With HSE06, we obtain for Zr4PtIn3 in P4/mmm a calculated band gap of 0.0 eV.